{"formula": "NaLiSn2Br6", "sg": "R3", "case": "Bi substituting for Sn (site 1 of 2), 1 in 6", "xc": "DFT-r2SCAN", "lattice constant a [Å]": 7.409, "lattice constant c [Å]": 20.21, "mean distance from the doped site to its 6 nearest neighbours [Å]": 3.073, "change in volume per atom [%]": -1.354}
{"formula": "ilmenite CdSnO3", "sg": "R-3, rhombohedral", "case": "Be_Sn, site fraction 1/8", "xc": "DFT-r2SCAN", "lattice constant a [Å]": 5.414, "lattice constant c [Å]": 15.18, "mean distance from the doped site to its 6 nearest neighbours [Å]": 2.314, "change in volume per atom [%]": -1.177}
{"formula": "Na5InS4", "sg": "P21/m", "xc": "DFT-r2SCAN", "lattice constant a [Å]": 6.769, "lattice constant b [Å]": 8.767, "lattice constant c [Å]": 7.822}
{"formula": "LaGaSe2", "sg": "Pm, monoclinic", "xc": "DFT-PBEsol", "lattice constant a [Å]": 4.134, "lattice constant b [Å]": 4.234, "lattice constant c [Å]": 5.809}